{"formula": "3R-WS2", "sg": "R3m", "case": "+1.2% biaxial strain in the (0001) plane", "xc": "PET-MAD-S 1.6+D3(BJ) (machine-learned potential)", "strain energy per atom [meV per atom]": 4.915, "mean in-plane stress σ_∥ (positive = tensile) [GPa]": 3.778}
{"formula": "calcium magnesium dioxide", "sg": "Pmmn", "case": "(001) in-plane biaxial strain of +1.6%", "xc": "DFT-PBEsol", "strain energy per atom [meV per atom]": 5.030, "mean in-plane stress σ_∥ (positive = tensile) [GPa]": 4.284}
{"formula": "InGaNAs", "sg": "R3m", "case": "(0001) plane strained biaxially by -3%, remaining dimensions unchanged", "xc": "DFT (LDA)", "strain energy per atom [meV per atom]": 21.96, "mean in-plane stress σ_∥ (positive = tensile) [GPa]": -6.666}
{"formula": "Cs2ScAlTe4", "sg": "C2", "case": "(001) plane strained biaxially by +3%, remaining dimensions unchanged", "xc": "DFT-PBEsol", "strain energy per atom [meV per atom]": 5.269, "mean in-plane stress σ_∥ (positive = tensile) [GPa]": 0.617}
{"formula": "B4PAs2Sb", "sg": "Pmm2", "case": "+1% biaxial strain in the (100) plane, other dimensions held", "xc": "GFN1-xTB (tight binding)", "strain energy per atom [meV per atom]": 3.167, "mean in-plane stress σ_∥ (positive = tensile) [GPa]": 3.635}
{"formula": "B4P3Sb", "sg": "P3m1", "case": "under uniaxial strain of +1% in the [1-100] direction", "xc": "DFT-PBEsol", "strain energy per atom [meV per atom]": 1.106, "uniaxial stress σ (positive in tension) [GPa]": 2.815}
{"formula": "MgY3N", "sg": "Pm-3m", "case": "-1.5% biaxial strain in the (001) plane", "xc": "SCAN", "strain energy per atom [meV per atom]": 5.096, "mean in-plane stress σ_∥ (positive = tensile) [GPa]": -2.390}
{"formula": "CsRbAu2Te2Se4", "sg": "C2", "case": "under uniaxial strain of +1% in the [100] direction", "xc": "DFT-PBEsol", "strain energy per atom [meV per atom]": 0.231, "uniaxial stress σ (positive in tension) [GPa]": 0.240}
{"formula": "Ir2SnPb3", "sg": "Pn-3m", "case": "+3% shear strain between [001] and [110]", "xc": "DFT-r2SCAN", "strain energy per atom [meV per atom]": 0.606, "shear stress τ [GPa]": 0.297}
{"formula": "FrTl2NbS4", "sg": "I-42m", "case": "-0.8% uniaxial strain along [110]", "xc": "DFT-PBEsol", "strain energy per atom [meV per atom]": -0.006, "uniaxial stress σ (positive in tension) [GPa]": -0.006}
{"formula": "SnGeSi4", "sg": "I-4m2", "case": "+3.6% shear strain between [110] and [001]", "xc": "DFT-r2SCAN", "strain energy per atom [meV per atom]": 6.157, "shear stress τ [GPa]": 2.419}
{"formula": "SrCaO4", "sg": "C2", "case": "(001) in-plane biaxial strain of -1.5%", "xc": "PET-OMat-S (machine-learned potential)", "strain energy per atom [meV per atom]": 2.725, "mean in-plane stress σ_∥ (positive = tensile) [GPa]": -2.050}
{"formula": "RbIn4I5", "sg": "I4/m", "case": "(001) in-plane biaxial strain of +0.75%", "xc": "DFT-PBEsol", "strain energy per atom [meV per atom]": 0.628, "mean in-plane stress σ_∥ (positive = tensile) [GPa]": 0.318}
{"formula": "GeSi5", "sg": "P3m1", "case": "(0001) plane strained biaxially by -2.25%, remaining dimensions unchanged", "xc": "DFT-PBEsol", "strain energy per atom [meV per atom]": 15.53, "mean in-plane stress σ_∥ (positive = tensile) [GPa]": -5.670}
{"formula": "SnGe5S2Te4", "sg": "Cm", "case": "under uniaxial strain of -2% in the [100] direction", "xc": "PET-MAD-S 1.6 (machine-learned potential)", "remark": "doubtful: the cells may differ in a second way, such as a distortion that only some of them made, so their differences needn't come from the stated change", "strain energy per atom [meV per atom]": -0.590, "uniaxial stress σ (positive in tension) [GPa]": 2.068}
{"formula": "InAl4AsSb4", "sg": "R3m", "case": "ε = +1.5% along [11-20], all other strain components zero", "xc": "DFT-PBEsol", "strain energy per atom [meV per atom]": 1.784, "uniaxial stress σ (positive in tension) [GPa]": 1.321}
{"formula": "V4Ni", "sg": "C2/m", "case": "(001) in-plane biaxial strain of -1.5%", "xc": "MEAM (force field)", "strain energy per atom [meV per atom]": 5.705, "mean in-plane stress σ_∥ (positive = tensile) [GPa]": -4.693}
{"formula": "BiSbOS2", "sg": "P4/nmm", "case": "-1.5% biaxial strain in the (001) plane", "xc": "r2SCAN+D3(BJ)", "strain energy per atom [meV per atom]": 6.252, "mean in-plane stress σ_∥ (positive = tensile) [GPa]": -3.298}
{"formula": "monoclinic As2Se3", "sg": "P21/c", "case": "-2% uniaxial strain along [001]", "xc": "DFT (LDA)", "remark": "doubtful: it relaxed to a cell whose proportions differ from the given one's by over 8%", "strain energy per atom [meV per atom]": 2.631, "uniaxial stress σ (positive in tension) [GPa]": -1.836}
{"formula": "SnGe7C2", "sg": "I-4m2", "case": "-1% biaxial strain in the (100) plane", "xc": "DFT-HSE06", "remark": "doubtful: the cells may differ in a second way, such as a distortion that only some of them made, so their differences needn't come from the stated change", "strain energy per atom [meV per atom]": -0.978, "mean in-plane stress σ_∥ (positive = tensile) [GPa]": -0.390}
{"formula": "Sc2GaN3", "sg": "Immm", "case": "(001) in-plane biaxial strain of +1.2%", "xc": "DFT-r2SCAN", "strain energy per atom [meV per atom]": 4.452, "mean in-plane stress σ_∥ (positive = tensile) [GPa]": 5.640}
{"formula": "Zr2SiGeO8", "sg": "I-4m2", "case": "(110) plane strained biaxially by +2%, remaining dimensions unchanged", "xc": "DFT-r2SCAN", "strain energy per atom [meV per atom]": 14.11, "mean in-plane stress σ_∥ (positive = tensile) [GPa]": 9.529}
{"formula": "NbCoSi", "sg": "F-43m", "case": "ε = +4.5% along [111], all other strain components zero", "xc": "DFT-r2SCAN", "strain energy per atom [meV per atom]": 29.67, "uniaxial stress σ (positive in tension) [GPa]": 14.15}
{"formula": "wurtzite magnesium selenide", "sg": "P63mc", "case": "ε = +2.25% along [1-100], all other strain components zero", "xc": "DFT-PBEsol", "strain energy per atom [meV per atom]": 2.744, "uniaxial stress σ (positive in tension) [GPa]": 1.522}